* Tl₂Ca₂PuO₆ [C2/m]: r2SCAN magnetic moment per atom 0.18 μB/atom
* LaY2Mg6 [P6/mmm]: r2SCAN magnetic moment per atom 0.00 μB/atom
* MgMnPt₂ [Cmmm]: r2SCAN magnetic moment per atom 0.00 μB/atom
* Y₂CrS₄ [Pca2₁]: r2SCAN magnetic moment per atom 0.00 μB/atom
* V₆CoPd [Pm3̄]: r2SCAN magnetic moment per atom 0.09 μB/atom
* rhenium dioxide [Pbcn]: r2SCAN magnetic moment per atom 0.00 μB/atom
* CoPt₈ [I4/mmm]: r2SCAN magnetic moment per atom 0.48 μB/atom
* Cs₂UI₂Br₄ [I4/mmm]: r2SCAN+U magnetic moment per atom 0.22 μB/atom
* YMnAl₃ [Pnma]: r2SCAN magnetic moment per atom 0.60 μB/atom
* V₂Ni₄Pt₃ [C2/m]: r2SCAN magnetic moment per atom 0.00 μB/atom
* Zr₂FeIn [P4/mmm]: r2SCAN magnetic moment per atom 0.23 μB/atom
* Sc2MnCo5B2 [P4/mbm]: r2SCAN magnetic moment per atom 0.00 μB/atom
* CaNb₂F₁₁ [Ibam]: r2SCAN magnetic moment per atom 0.07 μB/atom
* Ba₂N₂I [C2/c]: r2SCAN+rVV10 magnetic moment per atom 0.00 μB/atom
* Ag₃Br₂Cl₄ [C2/m]: r2SCAN+rVV10 magnetic moment per atom 0.00 μB/atom
* MnPdRhS₄ [Imma]: r2SCAN magnetic moment per atom 0.37 μB/atom
* Ti₄V₉ [R3̄m]: r2SCAN magnetic moment per atom 0.22 μB/atom
* MnMo₂S₄ [C2/m]: r2SCAN magnetic moment per atom 0.00 μB/atom
* CrSn2V3(PO4)6 [P1]: r2SCAN+U magnetic moment per atom 0.19 μB/atom
* La₈Sn₅As [I4̄]: r2SCAN magnetic moment per atom 0.00 μB/atom
* Zr₂CuAl₃ [R3̄m]: r2SCAN magnetic moment per atom 0.24 μB/atom
* ScMnCo [Imma]: r2SCAN magnetic moment per atom 1.22 μB/atom
* Cs₃Bi₂NpS₆ [C2/m]: r2SCAN+rVV10 magnetic moment per atom 0.00 μB/atom
* ScNi₉Sn₂ [P4/mmm]: r2SCAN magnetic moment per atom 0.08 μB/atom
* MgRh₂Sb [Fm3̄m]: r2SCAN magnetic moment per atom 0.21 μB/atom
* tungsten pentoxide [P2/m]: r2SCAN+U magnetic moment per atom 0.00 μB/atom
* Y₂MnO₄(AsO₄) [I4̄m2]: r2SCAN+U magnetic moment per atom 0.00 μB/atom
* NiNp3O10 [P-1]: r2SCAN+U magnetic moment per atom 0.00 μB/atom
* YCo₂Ga₃ [P6/mmm]: r2SCAN magnetic moment per atom 0.00 μB/atom
* Ba₄Re₆O₁₉ [I23]: r2SCAN magnetic moment per atom 0.00 μB/atom
* Sc₇Ni₂Te₂ [Imm2]: r2SCAN magnetic moment per atom 0.06 μB/atom
* ScNi₉Zn₂ [P4/mmm]: r2SCAN magnetic moment per atom 0.29 μB/atom